{"compound": "3C-SiC", "space_group": "F-43m", "method": "non-SCC DFTB (tight binding)", "structural energy difference relative to the R3m form [meV atom⁻¹]": -4.60}